DFT (r2SCAN) gives cubic ordered Mg0.25Cd0.75Te in Pm-3m a formation energy of -0.5 eV atom⁻¹.
hybrid DFT (HSE06) gives Zn2Si2Bi3Sb in C2 (remark: doubtful: it includes the strain energy of another functional's geometry) a formation energy of 0.1 eV atom⁻¹.
DFT (PBEsol) gives rhombohedral Mn2MoN in R3m a formation energy of -0.2 eV atom⁻¹.
DFT (PBEsol) gives rhombohedral LaTiP2 in R-3m a formation energy of -1.3 eV atom⁻¹.
optPBE-vdW predicts that triclinic C5H5NTe3 in P-1 (remark: doubtful: it includes the strain energy of another functional's geometry) has a formation energy of 0.3 eV atom⁻¹.
rSCAN predicts that tetragonal Ni6Zn2N in P4/mmm (remark: doubtful: it includes the strain energy of another functional's geometry) has a formation energy of -0.2 eV atom⁻¹.
DFT (r2SCAN) gives tetragonal USnO4 in I4_1/amd (remark: doubtful: it includes the strain energy of another functional's geometry) a formation energy of -2.5 eV atom⁻¹.
DFT (r2SCAN) gives hexagonal Hf3Zr3FeBi2 in P-62m a formation energy of -0.3 eV atom⁻¹.
MACE-MPA-0 (machine-learned potential) predicts that tetragonal Mn3FePd2 in P4/mmm has a formation energy of -0.1 eV atom⁻¹.
DFT-LDA gives Ge4P5N3 in R3 (remark: doubtful: it includes the strain energy of another functional's geometry) a formation energy of 0.0 eV atom⁻¹.
r²SCAN+rVV10 gives Sc2LiCu2 in I4/mmm a formation energy of -0.1 eV atom⁻¹.
r²SCAN+D3(BJ) gives C8H7SbSe2 in P21 a formation energy of 0.2 eV atom⁻¹.
LAK gives Ba2SnZr3O9 in P4/mmm (remark: doubtful: it includes the strain energy of another functional's geometry) a formation energy of -3.3 eV atom⁻¹.
PBEsol+D3(BJ) predicts that cubic Pb6SnO8 in Fm-3m has a formation energy of -1.1 eV atom⁻¹.
vdW-DF-cx gives tetragonal MgY3Sn2 in P4/mmm a formation energy of -0.5 eV atom⁻¹.
MS-B86bl predicts that trigonal Mg3HfIr8 in P3m1 (remark: doubtful: it includes the strain energy of another functional's geometry) has a formation energy of -0.4 eV atom⁻¹.
SevenNet-l3i5 (machine-learned potential) gives hexagonal La2PtAs2 in P6_3/mmc a formation energy of -1.4 eV atom⁻¹.
DFT (r2SCAN) predicts that La6Sn3O2 in I4/mmm has a formation energy of -1.7 eV atom⁻¹.
hybrid DFT (HSE06) predicts that monoclinic Ge2H12Al2N2 in P2_1/c (remark: doubtful: it includes the strain energy of another functional's geometry) has a formation energy of -0.1 eV atom⁻¹.
DFT (r2SCAN) predicts that monoclinic La2Mo2C3 in C2/m has a formation energy of -0.3 eV atom⁻¹.
GAM gives Ga5As2Sb3 in I-4m2 a formation energy of -0.2 eV atom⁻¹.
DFT (r2SCAN) predicts that tetragonal ScVSb in I4/mmm has a formation energy of -0.6 eV atom⁻¹.
AM05 predicts that BaSnS3 in Cmcm (remark: doubtful: it includes the strain energy of another functional's geometry) has a formation energy of -1.0 eV atom⁻¹.
RPA@r²SCAN gives tetragonal Na2ScH5 in P4/mmm a formation energy of -0.2 eV atom⁻¹.